Computed values

Q: What does hybrid DFT (HSE06) give for the NiGeO3(201) surface (Pmma) (O termination above O and O, from the bulk band edges)?
A: The electron affinity is 4.79 eV.

Task: estimate the DFT (r2SCAN) result for the Nb2Mg3O8(20-1) surface (C2/m) (Mg2O2 termination above O, from the bulk band edges).
Answer: electron affinity 1.53 eV

Task: estimate the hybrid DFT (HSE06) result for the Ir6Ba7O19(001) surface (C2/m) (Ba termination above O, from the bulk band edges).
Answer: electron affinity 2.35 eV

Q: What does DFT (r2SCAN) give for the (110) surface of DyPtSb (F-43m) (ending in DyPtSb over DyPtSb, from the bulk band edges) (remark: 4f levels left out)?
A: The electron affinity is 3.33 eV.

Task: estimate the hybrid DFT (HSE06) result for the AlAgGeO4(112) surface (I-4) (half a layer of O termination above AgAlGe, from the bulk band edges).
Answer: electron affinity 3.83 eV

Q: What does hybrid DFT (HSE06) give for the MnOF2(100) surface (P21/c) (F termination above Mn, from the bulk band edges)?
A: The electron affinity is 5.09 eV.

Task: estimate the hybrid DFT (HSE06) result for the Ag2F5(10-2) surface (P-1) (F termination above F and F, from the bulk band edges).
Answer: electron affinity 7.53 eV

Q: What does r2SCAN+U give for the Cr2Al4O9(0001) surface (P-3c1) (Al termination above 3 O, from the bulk band edges)?
A: The electron affinity is 2.11 eV.

Q: What does DFT (r2SCAN) give for the Ca3SeS2(10-10) surface (P-3m1) (half a layer of CaSe termination above CaS, from the bulk band edges)?
A: The electron affinity is 2.45 eV.

Q: What does DFT (r2SCAN) give for the TiLaSbO6(2-1-12) surface (P312) (O termination above 2 O, from the bulk band edges)?
A: The electron affinity is 4.12 eV.

Task: estimate the hybrid DFT (HSE06) result for the (001) surface of Mg2Cd2TeSe3 (C2) (ending in half a plane of Cd over Te, from the bulk band edges).
Answer: electron affinity 3.93 eV

Task: estimate the r2SCAN+rVV10 result for the InCdAsS(11-20) surface (R3m) (InCdAsS termination above InCdAsS, from the bulk band edges).
Answer: electron affinity 4.76 eV

Task: estimate the DFT (r2SCAN) result for the (01-12) surface of Ca3MoO6 (R-3) (ending in CaO2 over Ca, from the bulk band edges).
Answer: electron affinity 1.90 eV

Q: What does r2SCAN+rVV10 give for the TlCs4SbCl12(101) surface (I41/amd) (half a layer of Cs2Cl2 termination above TlCl4, from the bulk band edges)?
A: The electron affinity is 5.50 eV.

Q: What does DFT (r2SCAN) give for the Pd3CaBa2O6(111) surface (Fmmm) (O termination above CaPdO, from the bulk band edges)?
A: The electron affinity is 2.87 eV.

Task: estimate the hybrid DFT (HSE06) result for the cubic antiperovskite BiCa3N(210) surface (half a layer of CaBi termination above Ca2N, from the bulk band edges).
Answer: electron affinity 2.22 eV

Task: estimate the hybrid DFT (HSE06) result for the (01-12) surface of Sr4NiO6 (R-3c) (ending in half a plane of Sr over O, from the bulk band edges).
Answer: electron affinity 0.13 eV

Task: estimate the hybrid DFT (HSE06) result for the (110) surface of Ba3SrF8 (I4/mmm) (ending in BaSrF4 over Ba2F4, from the bulk band edges).
Answer: electron affinity -0.30 eV

Q: What does DFT (r2SCAN) give for the α-Al2Ca3N4(001) surface (N termination above Ca, from the bulk band edges)?
A: The electron affinity is 0.65 eV.

Q: What does DFT (r2SCAN) give for the orthorhombic strontium plumbate(001) surface (2 O termination above O, from the bulk band edges)?
A: The electron affinity is 5.15 eV.

Task: estimate the DFT (r2SCAN) result for the Mo2LiSbO8(10-1) surface (C2/c) (2 O termination above O, from the bulk band edges).
Answer: electron affinity 5.39 eV

Q: What does hybrid DFT (HSE06) give for the (0001) surface of Mn2TiS6 (P-3m1) (ending in S over Ti, from the bulk band edges)?
A: The electron affinity is 5.58 eV.

Task: estimate the DFT (r2SCAN) result for the La2OSeF2(0001) surface (R-3m) (F termination above F and La, from the bulk band edges).
Answer: electron affinity 2.03 eV

Task: estimate the hybrid DFT (HSE06) result for the CdCu2SiSe3S(001) surface (Cm) (half a layer of Cu termination above 2 Se, from the bulk band edges).
Answer: electron affinity 3.61 eV

Task: estimate the DFT (r2SCAN) result for the PtAgAsS2(001) surface (Cmc21) (S termination above S and AgPt, from the bulk band edges).
Answer: electron affinity 5.56 eV

Q: What does hybrid DFT (HSE06) give for the Ba2UO10P2(111) surface (P-1) (2 O termination above 4 O, from the bulk band edges)?
A: The electron affinity is 3.77 eV.

Task: estimate the r2SCAN+U+rVV10 result for the (11-20) surface plane of CsNiCl3 (cesium nickel chloride) (P63/mmc) (Cl termination above CsNiCl, from the bulk band edges).
Answer: electron affinity 3.78 eV

Q: What does hybrid DFT (HSE06) give for the Hf2BaO5(010) surface (C2/m) (Hf2BaO5 termination above Hf2BaO5, from the bulk band edges)?
A: The electron affinity is 0.69 eV.

Task: estimate the r2SCAN+rVV10 result for the InBi2S4Cl(001) surface (C2/m) (half a layer of Cl termination above S, from the bulk band edges).
Answer: electron affinity 5.20 eV

Task: estimate the r2SCAN+U result for the (001) surface of NiC2O4 (P21/c) (ending in O over O and C, from the bulk band edges).
Answer: electron affinity 4.22 eV

Task: estimate the r2SCAN+rVV10 result for the Au2Tl2P2Se6(100) surface (C2/m) (Tl termination above Se and 2 Se, from the bulk band edges).
Answer: electron affinity 3.82 eV

Q: What does hybrid DFT (HSE06) give for the ordered MgSiAs1.5P0.5(30-1) surface (C2) (As termination above Mg2Si2AsP, from the bulk band edges)?
A: The electron affinity is 3.88 eV.